Calculated properties

4H-SiC, Pt incorporated on the Si sublattice, 4H polytype, charge 0, spin 1, on the hexagonal site of Si, about Cs symmetry, nucleus: C with 3 Si at 1.85 to 1.90 Å and 1 Pt at 2.03 Å, 2.03 Å from the atom with the most spin, mean of 2 alike; HSE06 (remark: the ground state is unsure); smallest-magnitude principal value of the ¹³C hyperfine tensor: 0.76 MHz; principal ¹³C hyperfine coupling constant of intermediate magnitude: -2.94 MHz; A(¹³C) principal value (largest in magnitude): 13.0 MHz; core polarisation term of the ¹³C isotropic HFCC: -6.69 MHz
diamond (C), Pd on a lattice site, charge 0, spin 1, about C3v symmetry, nucleus: C with 4 C at 1.51 to 1.56 Å and 1 Pd at 2.49 Å, 2.49 Å from the atom with the most spin, mean of 3 alike; HSE06; smallest-magnitude principal value of the ¹³C hyperfine tensor: -6.25 MHz; principal ¹³C hyperfine coupling constant of intermediate magnitude: -7.05 MHz; A(¹³C) principal value (largest in magnitude): -7.80 MHz; core polarisation term of the ¹³C isotropic HFCC: 0.83 MHz